Ni2In-type Zr2Al / r²SCAN / volume 20.6 Å³/atom
BaCu2Zn9 (I41/amd) / r²SCAN / volume 16.1 Å³/atom
tetragonal CrFeNi2 (P4/mmm, tetragonal) / r²SCAN / volume 11.4 Å³/atom
monoclinic Na3CrV2Se6 (C2/m, monoclinic) / r²SCAN / volume 20.9 Å³/atom
LiCeSbO (P4/nmm) / r²SCAN / volume 20.4 Å³/atom
monoclinic CaBiTiO5 (P21/c, monoclinic) / r²SCAN / volume 15.9 Å³/atom
FrRa2Ni2F9 (R3m) / r2SCAN+U / volume 15.9 Å³/atom
monoclinic YCuSnSe3 (P21/m, monoclinic) / r²SCAN / volume 24.6 Å³/atom